Calculated properties

## HgZn2Te3 in Imm2
SG4 results
lowest optical-branch frequency at the BZ center (negative for an imaginary mode): 29.43 1/cm

## Cs2CdGeO4 in I-4
r2SCAN meta-GGA results
lowest optical-branch frequency at the BZ center (negative for an imaginary mode): 52.01 1/cm